- Ni₃In₂Se₂ shandite, Te on the Se site (Te(Se)), substituted fraction x = 1/8: SG4 ΔE_sub 0.68 eV
- trigonal Ba₃Hf₂BiO₉ [P3̄], Sr on the Ba site (Sr(Ba)) (site 2 of 2), substituted fraction x = 1/9: MACE-MPA-0 (machine-learned potential) ΔE_sub 0.20 eV
- orthorhombic Sr₂Rh₅Ge₄ [Fmmm], Sn on the Ge site (Sn(Ge)), substituted fraction x = 1/12: r2SCAN ΔE_sub 0.27 eV
- Pt5SnSb [P4/mmm], Si substituting for Sb, 1 in 4: r2SCAN ΔE_sub -0.96 eV
- Sr3TiO5 [I4/mcm], Na substituting for Sr (10-fold site), 1 in 12: HSE06 (remark: doubtful: it includes the strain energy of another functional's geometry) ΔE_sub 4.61 eV
- L12 TaCo₃, Sn on the Co site (Sn(Co)), substituted fraction x = 1/24: MACE-MPA-0 (machine-learned potential) ΔE_sub 1.77 eV
- Fe2Si [P-3m1], V substituting for Fe (next to 2 Fe and 6 Si), 1 in 24: PBEsol ΔE_sub 0.55 eV
- CdSiP2 [I-42d], Ge substituting for Si, 1 in 8: r2SCAN ΔE_sub 0.49 eV
- rhombohedral Cu₂ZnO₄ [R3m], Ga on the Zn site (Ga(Zn)) (6-fold site), substituted fraction x = 1/4: LDA (remark: doubtful: it includes the strain energy of another functional's geometry) ΔE_sub -2.08 eV
- Sr2CaAu [Cmcm], Na substituting for Ca, 1 in 6: vdW-DF-cx ΔE_sub 0.34 eV
- chalcopyrite AgInSe₂ [I4̄2d], Si on the In site (Si(In)), substituted fraction x = 1/10: r2SCAN (remark: doubtful) ΔE_sub 1.78 eV
- trigonal Co₂AlSi₂ [P3̄m1], Mo on the Co site (Mo(Co)), substituted fraction x = 1/12: PBEsol ΔE_sub 2.75 eV
- gittinsite (CaZrSi₂O₇), B on the Si site (B(Si)), substituted fraction x = 1/6: PET-OMat-S (machine-learned potential) ΔE_sub 3.63 eV
- MAX-phase Ti₂GaC, Cl on the C site (Cl(C)), substituted fraction x = 1/8: r2SCAN (remark: doubtful) ΔE_sub 1.74 eV
- orthorhombic V₅B₂Ge [Fmmm], Zn on the Ge site (Zn(Ge)), substituted fraction x = 1/4: BLYP (remark: doubtful: it includes the strain energy of another functional's geometry) ΔE_sub 1.62 eV
- orthorhombic La₂Ni₄GeP₃ [Cmm2], Se on the P site (Se(P)) (site 3 of 3), substituted fraction x = 1/9: r²SCAN+SOC (remark: doubtful: it includes the strain energy of another functional's geometry) ΔE_sub 0.31 eV
- monoclinic Zr₁₀FeSb₅ [C2], Ti on the Zr site (Ti(Zr)) (6-fold site), substituted fraction x = 1/20: optPBE-vdW (remark: doubtful: it includes the strain energy of another functional's geometry) ΔE_sub 0.03 eV
- tetragonal Pt₅InBi [P4/mmm], Sb on the Bi site (Sb(Bi)), substituted fraction x = 1/4: PET-MAD-S 1.6 (machine-learned potential) ΔE_sub -0.81 eV
- CdI2-type SiS₂, Pb on the Si site (Pb(Si)), substituted fraction x = 1/9: rVV10 ΔE_sub 2.65 eV
- orthorhombic Ta₂WMoS₈ [Imm2], P on the S site (P(S)) (site 3 of 4), substituted fraction x = 1/16: LDA (remark: doubtful: it includes the strain energy of another functional's geometry) ΔE_sub 2.51 eV
- BeSnPAs [Cc], B substituting for Be, 1 in 8: vdW-DF-cx (remark: doubtful: it includes the strain energy of another functional's geometry) ΔE_sub 1.48 eV
- Ba3Au2Zn2As4 [P-3m1], Mg substituting for Au, 1 in 6: SOGGA (remark: doubtful: it includes the strain energy of another functional's geometry) ΔE_sub 0.76 eV
- orthorhombic TiRhPdCu [Pmmm], Ta on the Ti site (Ta(Ti)), substituted fraction x = 1/8: AM05 (remark: doubtful: it includes the strain energy of another functional's geometry) ΔE_sub 1.02 eV
- hexagonal Y₂CN₂O₂ [P6₃/mmc], B on the C site (B(C)), substituted fraction x = 1/6: SevenNet-l3i5 (machine-learned potential) ΔE_sub 0.22 eV
- YRh2Zn3 [P6/mmm], Li substituting for Zn, 1 in 18: N12 ΔE_sub 0.72 eV
- tetragonal KAuC₂ [P4/mmm], Ag on the Au site (Ag(Au)), substituted fraction x = 1/8: PET-OMat-S (machine-learned potential) ΔE_sub 0.80 eV
- isoferroplatinum (FePt₃), Sc on the Fe site (Sc(Fe)), substituted fraction x = 1/8: HSE06 (remark: not the ground state; doubtful: it includes the strain energy of another functional's geometry) ΔE_sub -2.96 eV
- tetragonal Au₂AgAlTe₄ [I4̄2m], Bi on the Au site (Bi(Au)), substituted fraction x = 1/8: TM (remark: doubtful: it includes the strain energy of another functional's geometry) ΔE_sub -0.29 eV
- tetragonal Ca₂Ir₄ZnSi₃ [P4̄m2], Al on the Si site (Al(Si)) (4-fold site), substituted fraction x = 1/9: r2SCAN ΔE_sub -0.11 eV
- Cd4ZnS4Se [Imm2], Hg substituting for Cd (site 4 of 4), 1 in 12: r2SCAN ΔE_sub 1.21 eV
- tetragonal Ti₂CrIr [P4/mmm], Pt on the Ir site (Pt(Ir)), substituted fraction x = 1/8: LDA (remark: doubtful: it includes the strain energy of another functional's geometry) ΔE_sub 0.74 eV
- monoclinic ScGe₂ [C2/c], Hf on the Sc site (Hf(Sc)), substituted fraction x = 1/10: HSE06 ΔE_sub 0.05 eV